compound & symmetry & case & theory & remark & result \\
\hline
Fe(CO)$_{4}$⁻ + C$_{2}$H$_{4}$ channel of dissociative attachment to Fe(C$_{2}$H$_{4}$)(CO)$_{4}$ in the gas phase & - & - & ωB97M-V//ωB97X-D3(BJ) & not checked against measurements; the double hybrid and the other functionals disagree & thermochemical reaction threshold ΔE(0 K) -0.82 eV \\
gas-phase dissociative electron attachment e⁻ + Ru(acac)2(CO) → Ru(acac)(CO)⁻ + acac & - & acac: acetylacetonato & r²SCAN-D4//ωB97X-D3(BJ) & not checked against measurements; a ground state's spin is unsure & thermochemical reaction threshold ΔE(0 K) 2.57 eV \\
gaseous Mo(NtBu)⁻ & - & quartet, anion of: (tert-butylimido)molybdenum & r²SCAN-D4//ωB97X-D3(BJ) & - & sextet–quartet electronic energy gap, E(sextet) − E(quartet) -0.01 eV \\
amorphous In-Ga-Zn oxide (In:Ga:Zn = 1:3:2) & - & O atom (bonded to 1 Ga and 2 Zn; 2.93 Å from the defect) at an O vacancy (charge 0; the missing O was bonded to 2 Ga and 1 Zn; nearest metals Ga at 1.6 Å, Ga at 1.7 Å, Zn at 1.8 Å, Ga at 3.7 Å and Zn at 3.9 Å) & r2SCAN meta-GGA & not checked against measurements; a learned potential made the glass; with the core hole its sign may differ & O 1s XPS binding energy shift (initial-state approximation) referenced to the mean of all O sites in the defect-free film -0.68 eV; O 1s binding energy shift in the initial-state approximation, relative to the same atom without the defect 0.03 eV \\
(101) surface of α-cristobalite SiO$_{2}$ with 4.9 Q³ silanols/nm² & - & band of the O-H stretch of OH bonded to Si (2 modes per cell) at the reacting site before the step O-H* + Ru(EtCp)(dmpd) → O-Ru(EtCp)* + Hdmpd (dmpd = 2,4-dimethylpentadienyl), 1.6 nm² per periodic cell & rev-vdW-DF2 & such values missed their lab check in r2SCAN+rVV10 & mean harmonic wavenumber weighted by IR intensity 3622 1/cm \\
Rh monomer on the bare TiN(111) surface with Ti termination & - & - & r²SCAN+rVV10 & this method missed its lab check on barriers; the program warned about an electronic state; the slab's magnetism may be an artefact & surface migration energy by the hopping mechanism, easiest direction 0.214 eV \\
H$_{2}$PO$_{4}$⁻ attack on a Ge(OH)$_{3}$-OGe(OH)$_{3}$ cluster representing GeO$_{2}$ with Ge–O bond rupture in aqueous medium & - & 3 additional explicit H₂O, etchant at 1 mol L⁻¹, associative reaction path & LC-ωPBE-D3(BJ)/SMD//B3LYP-D4 & this method missed its lab check; in ωB97M-V/SMD it lies below a neighboring minimum, so is no barrier from that side & free energy at 25 °C of the third activated complex (cleavage of the Ge-O bond) with the separated reactants taken as zero 16.9 kJ/mol \\
Kr–Ta pair (neutral atoms, isolated) & - & spin-polarized (unrestricted), lowest state found & scalar-relativistic r²SCAN & - & twice the total spin projection (2S_z) at 1.4 Å 3; twice the total spin projection (2S_z) at 1.5 Å 3; twice the total spin projection (2S_z) at 1.6 Å 3; twice the total spin projection (2S_z) at 1.8 Å 3; twice the total spin projection (2S_z) at 2 Å 3; twice the total spin projection (2S_z) at 2.2 Å 5 \\
Co & Fm-3m & Ru on Co's site & DFT (PBEsol) & the same calculation in RPBE missed its lab check & trace of the relaxation volume tensor 4.1 Å^3; biaxial strain coefficient of the formation energy, (111) plane, tensile strain positive -89 meV/%; strain coefficient of the formation energy for uniaxial stress along [100], tension positive -17 meV/% \\
second transition state in the aqueous cleavage of the Si-N bond of Si(OH)3-NH2 (a cluster model of silicon nitride) by OH⁻ with N(CH3)4⁺ & - & 3 further explicit waters, etchant at 1 mol/L, its parts already together, associative path; at this point: H transfer & B3LYP-D4/C-PCM & - & length of the Si–N bond to the leaving group 1.865 angstrom; absolute value of the imaginary frequency 862 1/cm \\
hydroxyl-covered monoclinic HfO$_{2}$(-111) with OH densities of 2.3 nm⁻² (terminal) and 2.3 nm⁻² (bridging) & - & surface Hf atom (bonded to 6 O, and to I of the adsorbate; 1.6 Å below the adsorbate-free surface's top heavy atom; one of 3 alike) beside intact adsorbed HfI4, adsorbed at an areal density of 0.76/nm² & PBEsol ΔSCF on r²SCAN+rVV10 geometries & its lab check passed, but had no case like this; at best metastable, as a reacted form is lower; a bond of the surface opens; less sure for a transition metal in a compound & ΔBE(Hf 4f7/2) vs. the substrate peak 0.15 eV \\
wet chemical oxidation of the Si-Ge bond in SiGe (cluster model SiH(GeH$_{3}$)$_{2}$-GeH$_{3}$) by HO$_{2}$⁻ in water & - & 1 M etchant, +3 explicit H2O, multi-step oxidation & ωB97M-V/C-PCM//B3LYP-D4 & this method missed its lab check; ωB97M-V's barriers for Ge and SiGe are far above those from measured etch rates & overall free-energy barrier ΔG‡ (25 °C, largest climb from the reactants or any earlier minimum) 52.6 kJ/mol; log10 of the pseudo-first-order Eyring rate constant per bond in s⁻¹ at 25 °C and 1 mol/L etchant 3.6 \\
pseudomorphic Hf on clean MgO(100) & - & 1 ML & r²SCAN+rVV10 & - & E$_{vac}$ − E$_{F}$ 4.13 eV; d$_{min}$ between first-ML atoms and substrate O 2.27 angstrom; absolute Hirshfeld spin moment per atom of the top layer 1.20 μ_B; top-layer d-band center, ε$_{d}$ − E$_{F}$ 1.35 eV \\
product complex of the gas-phase protolysis Rh(cod)Cp + CH3OH → Rh(CH3O)(cod) + CpH & - & singlet; cod: 1,5-cyclooctadiene & PW6B95-D3(BJ)//ωB97X-D3(BJ) & not checked against measurements & 298 K enthalpy referenced to the isolated reactants 88.6 kJ/mol \\
cubic Li$_{2}$CdGe (lithium cadmium germanide) & Fm-3m & crystal structure from r2SCAN & DFT (PBEsol) & the lattice has imaginary phonons at 295 K in one or more functionals & ρ₀ × λ, isotropic constant electron mean free path 11.1 ×10⁻¹⁶ Ω m² \\
reaction Ni(CH3N(CH3)CH2C(CH3)O)(dmap)* → Ni(dmap)* + CH3N(CH3)CH2C(CH3)O* on Ni(111) & - & dmap: 1-dimethylamino-2-propoxide & harmonic transition-state theory on RPBE//rev-vdW-DF2 & no saddle was found on the path & decadic logarithm of the forward rate coefficient in s⁻¹ at 200 °C 11.6; decadic logarithm of the forward rate coefficient in s⁻¹ at 300 °C 12.1; decadic logarithm of the forward rate coefficient in s⁻¹ at 400 °C 12.4; log10 of the reverse reaction rate per site in s⁻¹ at unit coverages and 300 °C 6.6 \\